Computed values

[HSE06] ScHfZr6 (P-6m2), Ta substituting for Zr (site 1 of 2), 1 in 18: ΔE_sub = 0.57 eV
[BEEF-vdW] Rh2PtAl (I-4m2, tetragonal), In-on-Al substitution, 1 in every 8 substituted (remark: doubtful: it includes the strain energy of another functional's geometry): ΔE_sub = 1.33 eV